Simulation summary

InAl3As4 [P-43m], Rh on Al's site, an ordered alloy
functional: r²SCAN
remark: this charge state isn't settled
Rh–As nearest-neighbour bond length for charge 0: 2.41 Å
Rh off-site displacement, q = 0: 0.12 Å
Rh–As nearest-neighbour bond length for charge -1: 2.46 Å
Rh off-site displacement, q = -1: 0.01 Å